First-principles data

Compound; Symmetry; Theory; Result
orthorhombic Cu3Ta13; Amm2; EAM (force field); bulk modulus 148 GPa
monoclinic Mo5Ru; C2/m; r²SCAN+rVV10; electronic density of states near the Fermi level (within about 0.2 eV) 0.730 states/eV per atom